Compound	Case	Theory	Remark	Result
gaseous Ga(SiMe3)Cl2⁻	doublet, anion of: dichloro(trimethylsilyl)gallium	ωB97X-D3(BJ)	-	zero-point vibrational energy (ZPVE) 3.087 eV
gaseous Si(NMe2)3(OH)	name: tris(dimethylamino)(hydroxy)silane	ωB97X-D3(BJ)	-	zero-point vibrational energy (ZPVE) 7.214 eV
gaseous Rh(Me-amd)⁻	quartet, anion of: (N,N'-dimethylacetamidinato)rhodium	ωB97X-D3(BJ)	a ground state's spin is unsure	zero-point vibrational energy (ZPVE) 3.514 eV
gaseous GeCl2(NH3)⁺	doublet, cation of: amminedichlorogermanium	ωB97X-D3(BJ)	-	zero-point vibrational energy (ZPVE) 1.155 eV; harmonic frequency of the softest vibrational mode 92 1/cm; highest normal-mode frequency (harmonic) 3541 1/cm
gaseous SbCl5⁻	doublet, anion of: antimony pentachloride	ωB97X-D3(BJ)	-	zero-point vibrational energy (ZPVE) 0.144 eV; harmonic frequency of the softest vibrational mode 51 1/cm; highest normal-mode frequency (harmonic) 374 1/cm
gaseous RhCp(CO)(PH3)	name: carbonyl(cyclopentadienyl)(phosphine)rhodium	ωB97X-D3(BJ)	-	zero-point vibrational energy (ZPVE) 3.317 eV
gaseous MoO2I2⁻	doublet, anion of: diiododioxomolybdenum	ωB97X-D3(BJ)	-	zero-point vibrational energy (ZPVE) 0.204 eV; harmonic frequency of the softest vibrational mode 56 1/cm; highest normal-mode frequency (harmonic) 1031 1/cm
gaseous BFCl2⁻	doublet, anion of: dichlorofluoroborane	ωB97X-D3(BJ)	-	zero-point vibrational energy (ZPVE) 0.198 eV
gaseous ScH(vinyl)2	name: hydridodivinylscandium	ωB97X-D3(BJ)	-	zero-point vibrational energy (ZPVE) 2.366 eV
gaseous Al(nBu)Cl2	name: butyldichloroaluminium	ωB97X-D3(BJ)	-	zero-point vibrational energy (ZPVE) 3.443 eV
gaseous Ga(OiPr)	name: isopropoxogallium	ωB97X-D3(BJ)	-	zero-point vibrational energy (ZPVE) 2.662 eV
gaseous IrF2(NH2)⁻	doublet, anion of: amidodifluoroiridium	ωB97X-D3(BJ)	-	zero-point vibrational energy (ZPVE) 0.787 eV; harmonic frequency of the softest vibrational mode 53 1/cm; highest normal-mode frequency (harmonic) 3528 1/cm
gaseous RuCl2⁻	quartet, anion of: ruthenium dichloride	ωB97X-D3(BJ)	-	zero-point vibrational energy (ZPVE) 0.049 eV
gaseous BH2(PH3)	name: dihydrido(phosphine)boron	ωB97X-D3(BJ)	-	zero-point vibrational energy (ZPVE) 1.263 eV; harmonic frequency of the softest vibrational mode 153 1/cm; highest normal-mode frequency (harmonic) 2716 1/cm
gaseous MoCpCl(CO)⁺	doublet, cation of: carbonylchloro(cyclopentadienyl)molybdenum	ωB97X-D3(BJ)	a ground state's spin is unsure	zero-point vibrational energy (ZPVE) 2.597 eV
gaseous GaMe2(OPh)⁺	doublet, cation of: dimethyl(phenoxo)gallium	ωB97X-D3(BJ)	-	zero-point vibrational energy (ZPVE) 4.547 eV
gaseous IrH2Cl2	name: dichlorodihydridoiridium	ωB97X-D3(BJ)	-	zero-point vibrational energy (ZPVE) 0.488 eV; harmonic frequency of the softest vibrational mode 83 1/cm; highest normal-mode frequency (harmonic) 2541 1/cm
gaseous GeCl2(NHMe2)⁺	doublet, cation of: dichloro(dimethylamine)germanium	ωB97X-D3(BJ)	-	zero-point vibrational energy (ZPVE) 2.716 eV
gaseous TiMeCl3	name: trichloro(methyl)titanium	ωB97X-D3(BJ)	-	zero-point vibrational energy (ZPVE) 1.075 eV; harmonic frequency of the softest vibrational mode 111 1/cm; highest normal-mode frequency (harmonic) 3159 1/cm
gaseous ZrCl4(PMe3)⁻	doublet, anion of: tetrachloro(trimethylphosphine)zirconium	ωB97X-D3(BJ)	-	zero-point vibrational energy (ZPVE) 3.247 eV
gaseous Sn(SiH3)2	name: bis(silyl)tin	ωB97X-D3(BJ)	-	zero-point vibrational energy (ZPVE) 1.330 eV
gaseous ZrH	name: zirconium monohydride	ωB97X-D3(BJ)	a ground state's spin is unsure	zero-point vibrational energy (ZPVE) 0.097 eV; ω$_{harm}$ 1557 1/cm
gaseous Nb(NtBu)(NEt2)3⁻	doublet, anion of: (tert-butylimido)tris(diethylamido)niobium (TBTDEN)	ωB97X-D3(BJ)	-	zero-point vibrational energy (ZPVE) 14.749 eV
gaseous Zr(NMe2)2(OH)	name: bis(dimethylamido)(hydroxo)zirconium	ωB97X-D3(BJ)	-	zero-point vibrational energy (ZPVE) 4.784 eV
gaseous Ti(OH)4⁻	doublet, anion of: tetrahydroxotitanium	ωB97X-D3(BJ)	-	zero-point vibrational energy (ZPVE) 1.380 eV
gaseous YFCl2⁻	doublet, anion of: dichlorofluoroyttrium	ωB97X-D3(BJ)	-	zero-point vibrational energy (ZPVE) 0.089 eV
gaseous SiH3Cl	name: chlorosilane	ωB97X-D3(BJ)	-	zero-point vibrational energy (ZPVE) 0.722 eV; harmonic frequency of the softest vibrational mode 560 1/cm; highest normal-mode frequency (harmonic) 2286 1/cm
gaseous RuFCl2⁺	triplet, cation of: dichlorofluororuthenium	ωB97X-D3(BJ)	a ground state's spin is unsure	zero-point vibrational energy (ZPVE) 0.136 eV
gaseous SeCl3	name: selenium trichloride	ωB97X-D3(BJ)	-	zero-point vibrational energy (ZPVE) 0.092 eV
gaseous NiCl2(NCMe)	name: (acetonitrile)dichloronickel	ωB97X-D3(BJ)	-	zero-point vibrational energy (ZPVE) 1.351 eV
gaseous SiH3O	name: siloxy radical	ωB97X-D3(BJ)	-	zero-point vibrational energy (ZPVE) 0.714 eV; harmonic frequency of the softest vibrational mode 511 1/cm; highest normal-mode frequency (harmonic) 2261 1/cm
gaseous S(OMe)2⁺	doublet, cation of: dimethoxosulfur	ωB97X-D3(BJ)	-	zero-point vibrational energy (ZPVE) 2.338 eV